{"compound": "bare Ru(0001)", "system": "trimethylaluminium adsorbed on a full inhibitor layer of aniline (bound by aniline → C6H6N* + ½ H2; 1.9 per nm²), 1.57 nm² cell, gas at 10 Pa", "method": "transition-state theory on r²SCAN+rVV10", "remark": "not checked against measurements; with estimated vibrations", "log10 of the equilibrium fractional coverage by the intact molecule at 250 °C, ignoring reactions": 0.0}
{"compound": "Si(100)(2×1) with H–Si–Si–H dimers after replacement of H by F to a coverage of 6.8 × 10¹⁴ atoms/cm²", "system": "recoil ejection of SiF from the surface, 1.18 nm² cell, 0 K, one simulation of a 8.461 eV kick along the outward normal to the whole SiF unit, which is anchored by 3 Si-Si bonds and whose Si sits 1.51 Å below the top atom", "method": "r²SCAN molecular dynamics", "out-of-plane translational kinetic energy of the SiF group at time 103.52 fs [eV]": 1.04, "out-of-plane translational kinetic energy of the SiF group at time 129.67 fs [eV]": 0.82}
{"compound": "tetragonal (P42/nmc) Hf0.5Zr0.5O2 with Lu on 6.25% of the cation sites and Ta on 6.25% of the cation sites", "system": "stress-free, one quasi-random Hf14Zr14Lu2Ta2O64 cell", "method": "DFT (LDA)", "remark": "not checked against measurements", "calculated bandgap energy (counting any defect levels) [eV]": 3.5}
{"compound": "gas-phase dissociative ionization e⁻ + HfMe3 → HfMe2⁺ + CH3 + 2 e⁻", "method": "CCSD(T)//ωB97X-D3(BJ)", "remark": "not checked against measurements", "thermochemical threshold at 0 K [eV]": 9.52}
{"compound": "Rh", "system": "interstitial nitrogen diffusion, path: the lowest for long-range travel", "method": "RPBE", "remark": "the same calculation in PBEsol missed its lab check", "migration volume (positive if pressure raises the barrier) [Å3]": 3.0, "dE_m/dε for in-plane biaxial strain, (111) plane (ε > 0 in tension, min. over orientations) [meV/%]": -182, "rate of change of the diffusion barrier with equibiaxial tensile strain in the (111) plane, highest value over orientations [meV/%]": -28, "strain derivative of the migration barrier for uniaxial stress along [100] (tensile strain positive) [meV/%]": -18}
{"compound": "the aqueous cleavage of the Si-O bond of Si(OH)F2-OH by acid hydrolysis with H3O⁺", "system": "3 further explicit waters, etchant at 1 mol/L, associative path", "method": "ωB97M-V/SMD//B3LYP-D4", "remark": "this method missed its lab check; probably too high, as the hydronium must stay beside the bond", "electronic energy change on forming the reactant complex from the isolated reactants [kJ/mol]": -37.6, "electronic energy of the Si–O bond-forming first transition state with respect to the separated reactants [kJ/mol]": -15.2, "electronic energy of INT1 (adduct) relative to the isolated reactants [kJ/mol]": -22.2, "electronic energy of TS2 (H transfer) relative to the separated reactants [kJ/mol]": -11.8, "Eel(INT2, adduct) − Eel(separated reactants) [kJ/mol]": -12.5, "E_elec(TS3, H transfer) − ΣE_elec(isolated reactants) [kJ/mol]": -11.6}
{"compound": "P on S's site in free-standing monolayer 2H-WS2", "method": "rev-vdW-DF2", "remark": "a lower bound, as the guest's own compounds aren't counted; not checked against measurements", "neutral formation energy, W-rich, with P from black P [eV]": 0.84, "neutral formation energy, S-rich, with P from black P [eV]": 2.08}
{"compound": "the reaction Al(CH3)ClF* → AlClF* + CH3* on Al-terminated γ-TiAl(110)", "method": "harmonic transition-state theory on r²SCAN+rVV10//rev-vdW-DF2", "remark": "the same calculation in rev-vdW-DF2 missed its lab check on barriers; the slab's lower magnetic state isn't used", "200 °C forward rate constant, log10(k/s⁻¹)": 6.0, "300 °C forward rate constant, log10(k/s⁻¹)": 7.2, "400 °C forward rate constant, log10(k/s⁻¹)": 8.0, "log10 of the reverse reaction rate per site in s⁻¹ at unit coverages and 300 °C": 10.5, "log10 of the probability of reaction per surface impingement from the gas at 300 °C": 0.0}